Simulation summary

Task: estimate the r2SCAN+rVV10 result for the reaction O-ZnEt* → O-ZnH* + CH2=CH2 (β-hydride elimination; following O-H* + ZnEt2 → O-ZnEt* + C2H6; the grafted Zn is bonded to one O and one OH of the surface) on hydroxylated ZnO (wurtzite) (0001), 5.6 bridging OH/nm^2 (surface cell area 1.08 nm²) (remark: the polar slab has an unscreened field).
Answer: R(Zn-H) in the transition-state geometry, new bond 1.88 Å, transition-state interatomic distance of the C–H bond broken in the reaction 1.62 Å, transition-state interatomic distance of the Zn–C bond broken in the reaction 2.11 Å and lower limit of the transition-state imaginary frequency 555 cm^-1